Computed values

- clean Rh(111) single-crystal surface, ordered monolayer of the thiol C7H8S (R-SH → RS* + ½ H2, R = benzyl), 3.22 molecules per nm², 1 per cell: rev-vdW-DF2 (remark: this kind of calculation missed its lab check) monolayer thickness (from the uncoated surface's top atom to the molecules', not counting H) 5.9 Å
- •N≡Ga3 dangling bond with an added F, near the interface of Al2SiO5 on GaN(0001), 1.2 Å into the GaN from interface 2, the N face, (000-1), of GaN against Al2SiO5: HSE06 hybrid DFT (remark: one site in one model; the site was built around H, so may be tight; a lower structure may be missing; not checked against measurements) binding energy (positive if bound) relative to interstitial F 5.1 Å into the GaN (Fermi level at the VBM of GaN) 3.85 eV
- the reaction MoO2I2* → MoOI2* + O* on Mo(110) precovered with 3.6 C2H5 per nm², 1.12 nm² cell: harmonic transition-state theory on optB88-vdW//rev-vdW-DF2 (remark: the same calculation in rev-vdW-DF2 missed its lab check on clean surfaces' barriers; the layer rearranges into a higher form than its reference, and a lower one may exist; may be too fast, as any rise to the separated fragments isn't counted) log10 of the forward rate constant in s⁻¹ (200 °C) 5.6, log10 of the forward rate constant in s⁻¹ (300 °C) 6.8, log10 of the forward rate constant in s⁻¹ (400 °C) 7.7, log10 of the reaction probability per collision from the gas (300 °C, if the layer doesn't block it) 0.0
- a-InGaZnO (In:Ga:Zn = 2:3:1), In atom (with a share of the trapped electrons; neighbours O at 2.11, 2.14, 2.16 and 2.24 Å; nearest metal In at 2.75 Å; 4.32 Å from the defect) at interstitial H (charge -1; as a hydroxyl; nearest metals Ga at 2.5 Å, In at 2.7 Å, Ga at 2.9 Å, In at 2.9 Å and Ga at 3.1 Å): r2SCAN meta-GGA (remark: a learned potential made the glass; metals trap two of the electrons, and in HSE06 such forms are almost never as stable as charge +1) gain of s electrons in the atom's sphere (relative to the same atom without the defect) 0.11
- wurtzite GaN (space group P63mc), Be on Ga's site next to Ca on Ga's site, net spin 1 μB at charge -1 and 0 μB at charge -2: HSE06 hybrid DFT (remark: the pair isn't bound at some charges; such barriers missed their lab check, and real ones can be far lower) classical capture barrier from the configuration-coordinate curves (electron capture at charge -1) 0.47 eV, Marcus capture barrier (electron capture at charge -1) 0.50 eV, Marcus capture barrier (hole capture at charge -2) 0.21 eV
- Ga adatom on free-standing 1L 1H-WSe2 with one top-face Se atom exchanged for O: r²SCAN+rVV10 (remark: this method missed its lab check) binding energy (at its deepest site, against the free atom, positive if bound) 1.36 eV, energy relative to the free atom (at the transition state for passing through) 2.49 eV, energy relative to bulk Ga (at its deepest site) 1.67 eV, energy relative to bulk Ga (at the transition state for passing through) 5.52 eV, energy relative to an adatom on the pristine sheet (at its deepest site) -0.43 eV, energy relative to an adatom on the pristine sheet (at the transition state for passing through) 3.41 eV
- amorphous In-Ga-Zn oxide (In:Ga:Zn = 1:3:6), O atom (neighbours Ga at 1.93 Å (which has 4 O), Zn at 1.97 Å (4 O), Zn at 1.99 Å (3 O), In at 2.16 Å (5 O); 2.54 Å from the defect) at an O vacancy (charge +2; the missing O was bonded to 1 Ga and 3 Zn; nearest metals Zn at 2.0 Å, Zn at 2.5 Å, Zn at 2.8 Å, Zn at 2.8 Å and Ga at 3.0 Å): LAK on r²SCAN geometries (remark: such values missed their lab check; a learned potential made the glass; includes a lasting rearrangement of the glass) quadrupole coupling C_Q of ¹⁷O 1.75 MHz, field-gradient asymmetry η 0.80
- a-InGaZnO (In:Ga:Zn = 10:1:1), In atom (bonded to 6 O; 3.75 Å from the defect) at an O vacancy (charge +2; the missing O was bonded to 2 In and 1 Ga; nearest metals Ga at 1.3 Å, In at 2.4 Å, In at 2.5 Å, Zn at 2.9 Å and In at 3.3 Å): LAK on r²SCAN geometries (remark: such values missed their lab check, which had only other elements; a learned potential made the glass; includes a lasting rearrangement of the glass; the sign means little, as η is near 1) quadrupole coupling C_Q of ¹¹⁵In -216 MHz
- amorphous GaZnO_x (Ga/Zn = 2/1), O atom (bonded to 3 Ga; 2.93 Å from the defect) at an O vacancy (charge 0; the missing O was bonded to 3 Ga; nearest metals Ga at 1.4 Å, Ga at 1.5 Å, Ga at 2.8 Å, Ga at 3.4 Å and Ga at 3.6 Å): HSE06 on r²SCAN geometries (remark: such values missed their lab check; a learned potential made the glass; includes a lasting rearrangement of the glass) quadrupole coupling C_Q of ¹⁷O 5.83 MHz
- uncovered (111) face of aluminum, gain peak (mostly the umbrella of CH3 bonded to C) in the infrared difference spectrum (after less before, reacting groups only, field normal to the surface, 20 cm-1 line width) of the step Ru(dmbd)(CO)3 → Ru(dmbd)(CO)2* + CO* (dmbd = 2,3-dimethylbutadiene), 1.1 nm² cell: r²SCAN+rVV10 (remark: such values missed their lab check in r2SCAN+rVV10; the product may have lower forms) harmonic wavenumber 1382 cm-1
- monoclinic HfO2 (space group P21/c), Sc on Hf's site next to Zr on Hf's site, charge 0, spin 1/2, about C1 symmetry, nucleus: O with 3 Hf at 2.03 to 2.16 Å, 2.76 Å from the atom with the most spin: r²SCAN on HSE06 geometries (remark: in a test radical the isotropic part was over 25% off the all-electron value) isotropic ¹⁷O hyperfine coupling a -11.7 MHz, axial ¹⁷O hyperfine coupling b (A∥ = a + 2b) -11.8 MHz
- reaction HI* → H* + I* on Ru/Si-terminated CsCl-type RuSi(110) precovered with 5.1 I per nm², 0.97 nm² cell: r²SCAN+rVV10//rev-vdW-DF2 (remark: the same calculation in rev-vdW-DF2 missed its lab check on clean surfaces' barriers; any barrier to entering the layer is left out) energy of the transition state relative to the gas-phase reactant -0.24 eV
- reaction Al(iPr-amd)(CH3)2* → Al(iPr-amd)(CH3)* + CH3* on Al/Cu-terminated η2-CuAl(001) (axes b < c < a), iPr-amd: N,N'-diisopropylacetamidinate: harmonic transition-state theory on r²SCAN+rVV10//rev-vdW-DF2 (remark: the same calculation in rev-vdW-DF2 missed its lab check on barriers) log10 of the forward rate constant in s⁻¹ (200 °C) 13.0, log10 of the forward rate constant in s⁻¹ (300 °C) 13.1, log10 of the forward rate constant in s⁻¹ (400 °C) 13.1, log10 of the backward rate constant in s⁻¹ (300 °C, per site at unit coverages) 3.7, log10 of the reaction probability per collision from the gas (300 °C) 0.0
- outdiffusion of phosphorus at the NbSi2(10-12) surface with Si termination, 1.0 P atoms/nm², from its most stable site up to 2.15 Å deep to that on the surface: BEEF-vdW + harmonic transition-state theory on rescaled rev-vdW-DF2 geometries and vibrations (remark: not checked against measurements; a host atom moved far off its site; metastable, as a structure with a displaced host atom lies over 1 eV lower; the saddle leads to a state with a displaced host atom; almost no barrier, so only a formal rate) log10 of the rate constant in s⁻¹ (200 °C) 12.5, log10 of the rate constant in s⁻¹ (300 °C) 12.5, log10 of the rate constant in s⁻¹ (400 °C) 12.6
- wurtzite AlN (space group P63mc), S on N's site next to a vacancy of Al, charge +1, spin 3/2, about Cs symmetry, nucleus: Al with 4 N at 1.88 to 1.89 Å, 1.88 Å from the atom with the most spin, mean of 2 alike, the lower in isotropic coupling's size of 2 such: HSE06 hybrid DFT (remark: the ground state is unsure; the isotropic part lacks core polarization) isotropic ²⁷Al hyperfine coupling a -9.41 MHz, axial ²⁷Al hyperfine coupling b (A∥ = a + 2b) 0.31 MHz
- gaseous BCl(OtBu), name: (tert-butoxo)chloroboron: binary-encounter-Bethe (BEB) theory on Hartree-Fock orbitals with an ωB97M-V threshold (remark: this method missed its lab check) peak total electron-impact ionization cross section 16.1 Å²
- a-InGaZnO (In:Ga:Zn = 5:1:6), Zn atom (bonded to 4 O; 3.66 Å from the defect) at interstitial H (charge -1; as a hydroxyl; nearest metals Zn at 2.5 Å, Zn at 2.6 Å, Ga at 2.6 Å, Zn at 2.7 Å and Zn at 3.0 Å): HSE06 on r²SCAN geometries (remark: such values missed their lab check; a learned potential made the glass; it may ionize in a larger cell; metals trap two of the electrons, and in HSE06 such forms are almost never as stable as charge +1; includes a lasting rearrangement of the glass) quadrupole coupling C_Q of ⁶⁷Zn 25.2 MHz
- alpha-Al2O3, Hg-for-Al substitution (Hg_{Al}), net spin 1 μB at charge -2 and 0 μB at charge -3: r²SCAN + one-dimensional multiphonon theory with HSE06 coupling (remark: such values missed their lab check badly, and real capture can be far faster) direct multiphonon capture cross-section at 300 K (electron capture at charge -2) 1.4e-18 cm²
- SiH4* → SiH3* + H* on the Si-terminated CoSi2(111) surface with 3.4 acac/nm² preadsorbed, 1.49 nm² cell, acac: acetylacetonate: harmonic transition-state theory on r²SCAN+rVV10//rev-vdW-DF2 (remark: the same calculation in rev-vdW-DF2 missed its lab check on clean surfaces' barriers; the surface itself rearranges; the layer rearranges into a lower form than its reference; the layer has a lower arrangement that the search missed; counts from the reactant's rearranged layer; the top may be too high, as its layer is in a higher form than the reactant's) log10 of the forward rate constant in s⁻¹ (200 °C) -12.7, log10 of the forward rate constant in s⁻¹ (300 °C) -8.8, log10 of the forward rate constant in s⁻¹ (400 °C) -6.0
- α-cristobalite SiO2(101) surface with 4.9 single silanol groups per nm², band of the O-H stretch of hydrogen-bonded OH bonded to Si (one mode per cell) at the reacting site after the step O-SiMe3* + MgCp2 → O-Mg(C5H5)* + Si(C5H5)Me3 (earlier: SiMe3(NMe2) binds at O-H and loses NMe2 as HNMe2), 1.6 nm² cell: r²SCAN+rVV10 (remark: such values missed their lab check in r2SCAN+rVV10; the product may have lower forms; rough for a hydrogen-bonded group) anharmonic wavenumber (Morse estimate) 3336 cm-1
- ligand-exchange pathway from SiF4 + BBr3 to SiBrF3 + BBr2F in the gas phase: ωB97X-D3(BJ) activation entropy at 298 K and 1 bar (from separated reactants, singlet path) -160.9 J/(mol K), zero-point contribution to the activation enthalpy (from separated reactants, singlet path) 1.5 kJ/mol
- amorphous GaZnO_x (Ga/Zn = 5/1), O atom (bonded to 3 Ga at 1.86 to 1.95 Å), defect-free, quenched sample 3: r2SCAN meta-GGA (remark: such values missed their lab check; a learned potential made the glass) quadrupole coupling C_Q of ¹⁷O 5.95 MHz, field-gradient asymmetry η 0.20
- amorphous In-Zn oxide (In:Zn = 2:1), O atom (bonded to 3 In and 1 Zn at 1.93 to 2.31 Å), defect-free, quenched sample 8: HSE06 on r²SCAN geometries (remark: such values missed their lab check; a learned potential made the glass) quadrupole coupling C_Q of ¹⁷O -1.71 MHz
- a-InGaZnO (In:Ga:Zn = 3:1:2), O atom (bonded to 3 In and 1 Zn; 3.16 Å from the defect) at an O vacancy holding two H (charge 0; as two H on metals; the missing O was bonded to 4 In; nearest metals In at 2.1 Å, In at 2.2 Å, In at 2.5 Å, In at 2.5 Å and Ga at 3.6 Å): r2SCAN meta-GGA (remark: such values missed their lab check; a learned potential made the glass) quadrupole coupling C_Q of ¹⁷O -2.31 MHz, field-gradient asymmetry η 0.77
- ZnEt2 adsorbed on Ge(100)-(2×1), with one SH and one H on each dimer, and every SH on the same side of the row, coverage 0.78 per nm², intact: r²SCAN+rVV10 (remark: at best metastable, as a reacted form is lower in r2SCAN+rVV10) deformation energy of the surface 0.02 eV, deformation energy of the adsorbate 0.04 eV, interaction energy of the deformed adsorbate and surface -0.74 eV, nonlocal dispersion term of the adsorption energy -0.39 eV
- zinc-blende GaAs (space group #216), B–Cu defect pair (B_{Ga}–Cu_{Ga}), charge -1, Cs symmetry: RPBE at r²SCAN's lattice mean distance from B to 4 As neighbours (for the defect's B, 64-site cell, one k-point) 2.157 Å
- V adatom on Ir(111): RPBE (remark: the same calculation in r2SCAN+rVV10 missed its lab check on barriers) hopping diffusion barrier in the easiest direction 0.491 eV
- Al3O3N (amorphous), one N2 molecule, at one cell's bottleneck, in a ring of 5 Al, 1 N and 4 O atoms, centred 0.92 Å from the nearest atom of the undisturbed glass, closest contact N to O 2.19 Å: transition-state theory on r²SCAN+rVV10 (remark: not checked against measurements; a learned potential made the glass; bonds of the glass change; for the intact gas, which may also react with the glass; the gas is partly an ion, which semilocal DFT favours; one of the path's saddles is unconfirmed, so the barrier may be too low; uncertain by an order of magnitude or more; a real film may be far more permeable) log10 of the permeability in mol/(m s Pa) (that cell's, dilute gas, 25 °C) -87.0, log10 of the permeability in mol/(m s Pa) (that cell's, dilute gas, 200 °C) -60.7, log10 of the permeability in mol/(m s Pa) (that cell's, dilute gas, 400 °C) -47.3
- amorphous InGaZnO4, reaction In-O + H2S → In-SH + H-O of one molecule with one In-O bond, at one 2.12 Å bond picked as typical, with the attacked In bonded to 5 O, and the leaving O to 4 In at angles of 90°, 99° and 117° to the bond: r²SCAN on r²SCAN+rVV10 geometries (remark: not checked against measurements; a learned potential made the glass; other bonds change too; the search is unsure in glasses with a metal) energy of the molecule beside the bond before it reacts (relative to the free gas and the empty glass) 3.76 eV
- amorphous In2O3, In atom (bonded to 6 O; 2.73 Å from the defect) at interstitial H (charge -1; as a hydroxyl; nearest metals In at 2.5 Å, In at 2.6 Å, In at 2.7 Å, In at 2.9 Å and In at 3.0 Å): LAK on r²SCAN geometries (remark: such values missed their lab check, which had only other elements; a learned potential made the glass; it may ionize in a larger cell; metals trap two of the electrons, and in HSE06 such forms are almost never as stable as charge +1) quadrupole coupling C_Q of ¹¹⁵In -159 MHz
- O vacancy defect near the interface of an amorphous SiO2 film with a β-Ga2O3(010) substrate, 1.5 Å into the amorphous SiO2 from interface 1, at a site bonded to 2 Si, Fermi level at the VBM of β-Ga2O3, against O2 molecules: HSE06 hybrid DFT (remark: one site in one model; not checked against measurements) formation energy (charge 0) 5.36 eV
- beta-Si3N4, Ge–P defect pair (Ge_{Si}–P_{Si}), net spin 1 μB at charge 0 and 0 μB at charge -1, in a metastable form at charge -1: HISS (remark: one charge is never the lowest (negative U); such values missed their lab check) emission width at 0 K (hole capture at charge -1) 0.69 eV